First-principles data

r²SCAN+rVV10 with HSE06 band edges + a polaron self-interaction correction run on cristobalite-like GeSe2 (I-42d), F on Se's site, with the pure elements as reservoirs (remark: not checked against measurements) finished: formation energy with Fermi level in mid gap = -1.75 eV, most stable charge with Fermi level in mid gap = 0.00 e